Simulation summary

| Formula | Case | Functional | Remark | Lowest principal value of the elastic dipole (positive if it expands the crystal) (charge -2, Fermi level at the valence band top) [eV] | Middle principal value of the elastic dipole (positive if it expands the crystal) (charge -2, Fermi level at the valence band top) [eV] | Highest principal value of the elastic dipole (positive if it expands the crystal) (charge -2, Fermi level at the valence band top) [eV] |
|---|---|---|---|---|---|---|
| wurtzite aluminum nitride | C<sub>N</sub>–H<sub>i</sub> pair, ground-state structure at each charge state q | r2SCAN | the pair may not be bound; not checked against measurements | 1.7 | 16.9 | 17.3 |